DFT results

| Formula | Space group | Case | Functional | Result |
|---|---|---|---|---|
| TiGe | Cmcm | - | WC | DOS near E_F (about ±0.2 eV) 0.515 states/eV per atom; Fermi velocity averaged over the Fermi surface 2.682 10⁵ m/s |
| La2OCl | R-3m | - | DFT (PBEsol) | DOS near E_F (about ±0.2 eV) 0.596 states/eV per atom; Fermi velocity averaged over the Fermi surface 4.865 10⁵ m/s; G_H 42.14 GPa; Young's modulus E in the Hill approximation 108.7 GPa; second-order elastic constant C11 138.3 GPa; second-order elastic constant C12 53.62 GPa |
| AlZnB4 | Immm | - | DFT (r2SCAN) | DOS near E_F (about ±0.2 eV) 0.122 states/eV per atom; Drude plasma energy ħω_p averaged over directions 7.678 eV; ρ × λ (directional average) 11.20 10⁻¹⁶ Ω m² |
| TaZn2 | I4/mmm | - | DFT (PBEsol) | DOS near E_F (about ±0.2 eV) 0.294 states/eV per atom; Fermi velocity averaged over the Fermi surface 6.902 10⁵ m/s; G_H 71.17 GPa; Young's modulus E in the Hill approximation 183.8 GPa; Drude plasma energy ħω_p averaged over directions 5.304 eV; Drude plasma frequency for light polarized in the basal plane 6.062 eV |
| FeSb2 | I4/mcm | - | LDA (VWN) | DOS near E_F (about ±0.2 eV) 0.963 states/eV per atom; electron spin polarization in an energy window around E_F -46.32 %; maximum local spin moment 2.290 μB |
| SnCuAsTe | R3m | - | TM | DOS near E_F (about ±0.2 eV) 0.196 states/eV per atom; Fermi velocity averaged over the Fermi surface 4.534 10⁵ m/s |
| Lu4CS3 | I4/mmm | - | DFT (PBEsol) | DOS near E_F (about ±0.2 eV) 0.272 states/eV per atom; G_H 78.15 GPa; Young's modulus E in the Hill approximation 190.2 GPa; second-order elastic constant C11 291.8 GPa; second-order elastic constant C12 28.48 GPa; second-order elastic constant C13 29.50 GPa |
| Hf3MgP4 | Pm-3m | - | DFT (r2SCAN) | DOS near E_F (about ±0.2 eV) 0.254 states/eV per atom |
| Sn2PdAg | P4/mmm | - | r²SCAN+SOC | DOS near E_F (about ±0.2 eV) 0.381 states/eV per atom; Fermi velocity averaged over the Fermi surface 7.931 10⁵ m/s |
| PbGe2Si2 | R3m | - | DFT (PBEsol) | DOS near E_F (about ±0.2 eV) 0.091 states/eV per atom |
| Zr2Mg3 | R-3m | (0001) biaxial strain, ε_∥ = +3%, ε_⊥ = 0 | DFT (r2SCAN) | DOS near E_F (about ±0.2 eV) 0.578 states/eV per atom; strain energy E_s 17.40 meV atom⁻¹; mean in-plane stress (negative in compression) 3.867 GPa |
| Hf5Te | C2/m | - | r²SCAN+SOC | DOS near E_F (about ±0.2 eV) 0.739 states/eV per atom |
| Al2ZnPtSr | I4mm | - | WC | DOS near E_F (about ±0.2 eV) 0.530 states/eV per atom |
| AlGa2Co3 | P4/mmm | - | AM05 | DOS near E_F (about ±0.2 eV) 0.626 states/eV per atom |
| CdUNAs | R-3m | - | TM | DOS near E_F (about ±0.2 eV) 0.953 states/eV per atom; electron spin polarization in an energy window around E_F 83.72 %; maximum local spin moment 1.120 μB |
| Sn2Au2LaBa | P-3m1 | - | TPSS | DOS near E_F (about ±0.2 eV) 0.442 states/eV per atom |